Calculated properties

The (11-20) surface of Al2NP (space group P3m1) (6.9 Å film) was studied in PBEsol+D3(BJ), where its ionization potential (IP) equals 5.3 eV.
Within HSE06@PBE, the (112̄0) ordered CdS₀.₅Se₀.₅ surface (space group R3m) (4.3-Å-thick slab) is found to have an ionization potential (IP) of 6.5 eV.
Within HSE06@PBE, an ultrathin sheet of Sn₃PtSe₈ (space group C2/m) (1L nanosheet) is found to have an ionization potential (IP) of 6.2 eV.
the (1 1 0) β-cristobalite SiO₂ surface (space group I4̄2d) (7.1-Å-thick slab) was studied in PBE+D3(BJ), where its ionization potential (IP) equals 8.1 eV. When SiO2 (amorphous) is measured, the ionisation energy is 9.4 eV.
the (1 0 0) TiSnO₄ surface (space group I4̄m2) (3.9-Å-thick slab) was studied in PBEsol+U, where its ionization potential (IP) equals 7.8 eV.
An ultrathin sheet of BiIn₂SbTe₆ was studied in PW91 (remark: doubtful), where its ionization potential (IP) equals 5.2 eV.
An ultrathin sheet of BiSbSTe₂ (space group R3m) (2-layer) was studied in PBEsol+D3(BJ) (remark: doubtful), where its ionization potential (IP) equals 4.3 eV.
the (1 0 0) KAgTe surface (space group P4/nmm) (11.8-Å-thick slab) was studied in PBE+D3(BJ), where its ionization potential (IP) equals 3.3 eV.
the (0 1 0) Ge₅Si surface (space group Imm2) (18.1 Å thick hydrogen-passivated film) was studied in DFT-LDA, where its ionization potential (IP) equals 4.4 eV.
Within HSE06@PBE, the (1 0 0) ordered Ge₀.₅Si₀.₅O₂ surface (space group Pmn2₁) (7.0-Å-thick slab) is found to have an ionization potential (IP) of 8.3 eV.
Within WC, the (100) surface of TiSiO4 (space group Cmmm) (12.6 Å film) is found to have an ionization potential (IP) of 7.6 eV.
An ultrathin sheet of CdI2-type HfS₂ (1L nanosheet) was studied in PBE+D3(BJ), where its ionization potential (IP) equals 6.3 eV.
Within GGA-PBE, the (101̄0) ordered HgS₀.₅Se₀.₅ surface (space group P6₃mc) (7.5-Å-thick slab) is found to have an ionization potential (IP) of 5.5 eV.
Within GGA-PBE, the (0 1 0) Zn₂SiO₄ surface (space group Pbam) (14.1-Å-thick slab) is found to have an ionization potential (IP) of 5.7 eV.
the (1 0 0) ordered GaSe₀.₅S₀.₅ surface (space group Pmn2₁) (5.6-Å-thick slab) was studied in GGA-PBEsol, where its ionization potential (IP) equals 5.4 eV.
Within HSE06@PBE, the (112̄0) Zr₂Pt₂GeSi surface (space group R3m) (8.7-Å-thick slab) (remark: doubtful: the step to a band edge, which was taken from another method's bands, may not hold here) is found to have an ionization potential (IP) of 3.9 eV.
Within PBE0@PBE, the (11-20) surface of MgZnSe2 (space group R3m) (8.2 Å film) is found to have an ionization potential (IP) of 7.0 eV.
Within HSE06@PBE, an ultrathin sheet of Bi₃SbSe₆ (remark: doubtful) is found to have an ionization potential (IP) of 6.0 eV.
Within GGA-PBE, the (100) surface of HfZrO4 (space group Pmmn) (5.4 Å film) is found to have an ionization potential (IP) of 4.9 eV.
The (001) surface of MgHf2O5 (space group Cmcm) (15.5 Å film) was studied in HSE06@PBE, where its ionization potential (IP) equals 6.7 eV.
the (112̄0) rhombohedral NaNbO₃ surface (space group R3c) (8.1-Å-thick slab) was studied in DFT-LDA, where its ionization potential (IP) equals 7.5 eV.
Within HSE06 hybrid DFT, an ultrathin sheet of SnBiSbTe₄ (space group R3m) (2-layer) (remark: doubtful) is found to have an ionization potential (IP) of 5.0 eV.
Within GGA-PBEsol, an ultrathin sheet of ordered PbS₀.₅Se₀.₅ (remark: doubtful) is found to have an ionization potential (IP) of 4.4 eV.
the (1 1 0) B1 BaSe surface (9.3-Å-thick slab) was studied in GGA-PBE, where its ionization potential (IP) equals 3.9 eV. In experiments on BaSe (cubic, Fm-3m), the ionisation energy is 4.7 eV (298 K, photoelectric threshold).
the (1 1 0) rock-salt CaSe surface (space group Fm3̄m) (8.3-Å-thick slab) was studied in MS2, where its ionization potential (IP) equals 4.6 eV.
the (112̄0) ordered Ga₀.₅Al₀.₅N surface (space group P3m1) (6.3-Å-thick slab) was studied in GGA-PBE, where its ionization potential (IP) equals 5.9 eV.
A sheet of Al2SeS (space group R3m) (3 layers) was studied in PBEsol+D3 (remark: doubtful), where its ionization potential (IP) equals 5.6 eV.
An ultrathin sheet of Zn₃Pb₂SiCl₁₈ was studied in r2SCAN meta-GGA, where its ionization potential (IP) equals 8.1 eV.
Within DFT-LDA, the (0 1 0) Na₂SO₄-V surface (11.9-Å-thick slab) is found to have an ionization potential (IP) of 6.8 eV.
Within r2SCAN+rVV10, the (11-20) surface of MgZn2Te3 (space group P3m1) (4.4 Å film) is found to have an ionization potential (IP) of 5.8 eV.
The (110) surface of Ca3BN3 (space group P4/mmm) (12.5 Å film) was studied in GGA-PBE, where its ionization potential (IP) equals 2.3 eV.
A sheet of MoSSe (space group Cm) (2 layers) was studied in rev-vdW-DF2 (remark: doubtful), where its ionization potential (IP) equals 5.5 eV.